Computed values

| compound | symmetry | method | remark | highest zone-center phonon [cm⁻¹] |
|---|---|---|---|---|
| cobalt palladium nickel germanide (CoPd2NiGe4) | Pm | MACE-MPA-0 (machine-learned potential) | without LO-TO splitting | 231 |